First-principles data

At the PBEsol on HSE06 geometries level, niobium replacing zirconium complexed with strontium replacing zirconium (Nb_Zr–Sr_Zr) in monoclinic ZrO2 (P21/c, monoclinic) (charge 0, spin 1/2, about C1 symmetry, nucleus: Nb with 7 O at 1.83 to 2.30 Å, part of the defect, 3.92 Å from the atom with the most spin) (remark: not checked against measurements; this charge is never the stable one; the sign means little, as η is near 1) shows a quadrupole coupling eQVzz/h of ⁹³Nb of 85.6 MHz.
At the DD-PBE0 on HSE06 geometries level, indium replacing tin complexed with niobium replacing tin (In_Sn–Nb_Sn) in tetragonal rutile SnO2 (charge +1, spin 1/2, about Cs symmetry, nucleus: Nb with 6 O at 1.90 to 2.05 Å, part of the defect, 5.02 Å from the atom with the most spin) (remark: not checked against measurements) shows a quadrupole coupling eQVzz/h of ⁹³Nb of 36.2 MHz.
According to HSE06, fluorine replacing oxygen complexed with niobium replacing hafnium (F_O–Nb_Hf) in monoclinic HfO2 (P21/c, monoclinic) (charge +1, spin 1/2, on the O site with 3 Hf at a mean 2.08 Å, about C1 symmetry, nucleus: Nb with 6 O at 1.99 to 2.21 Å and 1 F at 2.22 Å, part of the defect and with the most spin) (remark: not checked against measurements) has a quadrupole coupling eQVzz/h of ⁹³Nb of 98.2 MHz and a field-gradient asymmetry η of 0.89.